Calculations on the Langmuir–Hinshelwood step H$_{2}$O$_{2}$* + O* → OOH* + OH* on the (110) surface of Mo precovered with 10.7 O per nm² (in-plane cell area 1.12 nm²) with optB88-vdW//rev-vdW-DF2 (remark: the same calculation in rev-vdW-DF2 missed its lab check on clean surfaces' barriers; a bond is so stretched that an adsorbate may be little more than its pieces; a pose with a barely broken bond is lower; includes a transfer of charge that depends on the cell, and is probably overstated; an adsorbed state may be short-lived; the layer has a lower arrangement that the search missed; the layer rearranges into a higher form than its reference, and a lower one may exist; only an estimate, as no saddle converged) yield a reverse barrier height, E$_{b}$,rev, from products at infinite separation on the surface of 1.18 eV.